First-principles data

MS-PBEl gives cubic cobalt monogermanide (CoGe) (space group F-43m) (remark: doubtful: it includes the strain energy of another functional's geometry) a ΔHf of 0.59 eV/atom.
MS-B86bl predicts that monoclinic Pb2CdSnSe2S2 (space group Pm) (remark: doubtful: it includes the strain energy of another functional's geometry) has a ΔHf of -0.38 eV/atom.
r²SCAN+SOC predicts that monoclinic CsVCl6 (space group C2/m) has a ΔHf of -1.50 eV/atom.
r²SCAN-L gives hexagonal ScAl2Ga6 (space group P6/mmm) a ΔHf of -0.03 eV/atom.
DFT (LDA) gives Hg2Cd2SeTe3 (space group P3m1) (remark: doubtful: it includes the strain energy of another functional's geometry) a ΔHf of -0.24 eV/atom.
r²SCAN+SOC predicts that orthorhombic HgBe2SeTe2 (space group C222) (remark: doubtful: it includes the strain energy of another functional's geometry) has a ΔHf of -0.20 eV/atom.
r²SCAN+D3(BJ) predicts that Hf3SnO2 (space group C2/m) (remark: doubtful: it includes the strain energy of another functional's geometry) has a ΔHf of -1.65 eV/atom.
PET-OMAD-S (machine-learned potential) gives rhombohedral Ag3Al4 (space group R-3m) a ΔHf of -0.06 eV/atom.
PET-OMat-S (machine-learned potential) predicts that hexagonal AlWMo2Co12 (space group P-6m2) has a ΔHf of -0.09 eV/atom.
WC gives tetragonal barium lutetium tantalate (Ba2LuTaO6) (space group P4/mmm) (remark: doubtful: it includes the strain energy of another functional's geometry) a ΔHf of -3.28 eV/atom.
PET-OMat-S (machine-learned potential) predicts that rhombohedral Sn2Si5 (space group R3m) has a ΔHf of 0.14 eV/atom.
RPA@r²SCAN gives hexagonal Al2LiAgO4 (space group P-6m2) a ΔHf of -2.52 eV/atom.
DFT-PBEsol predicts that CsMg3CdSb3 (space group Pmm2) has a ΔHf of -0.42 eV/atom.
vdW-DF gives NaSnH (space group P21/m) a ΔHf of -0.18 eV/atom.
PET-OMat-S (machine-learned potential) predicts that orthorhombic NbAu (space group Pnma) has a ΔHf of -0.05 eV/atom.
DFT-PBEsol predicts that LaNiRuSi2 (space group P4/nmm) has a ΔHf of -0.85 eV/atom.
DFT-r2SCAN predicts that V3GaC2 (space group P63/mmc) has a ΔHf of -0.64 eV/atom.
WC gives orthorhombic Fe5PtNi6 (space group Immm) (remark: doubtful: it includes the strain energy of another functional's geometry) a ΔHf of -0.09 eV/atom.
LAK gives rhombohedral CuSiAsS (space group R3m) a ΔHf of -0.39 eV/atom.
PET-OMat-S (machine-learned potential) predicts that NiCoAl4 (space group P3m1) has a ΔHf of -0.24 eV/atom.
DFT-HSE06 gives Hf2Ni2GaBi (space group P-4m2) a ΔHf of -0.57 eV/atom.
DFT-PBEsol gives orthorhombic Ca3VN3 (space group Cmcm) a ΔHf of -1.18 eV/atom.
DFT-HSE06 gives tetragonal SrHg3Ga (space group I4mm) (remark: doubtful: it includes the strain energy of another functional's geometry) a ΔHf of -0.36 eV/atom.
DFT-r2SCAN gives monoclinic IrGe2 (space group C2/m) a ΔHf of -0.24 eV/atom.